First-principles data

r²SCAN+rVV10 run on LaSc3Te6 [P2_1/m] finished: per-atom electron population of the occupied La(5d) states = 2.0, per-atom electron population of the occupied La(4f) states = 0.2, DOS-weighted average of E − E_VBM over occupied La 4f states = -1.94 eV, per-atom electron population of the occupied Sc(3d) states = 1.7, DOS-weighted average of E − E_VBM over occupied Sc 3d states = -2.55 eV, per-atom electron population of the occupied Te(5s) states = 1.7
r²SCAN+U run on Li6FeV3(PO4)6 [P1] finished: per-atom electron population of the occupied O(2p) states = 5.1, DOS-weighted average of E − E_VBM over occupied O 2p states = -4.53 eV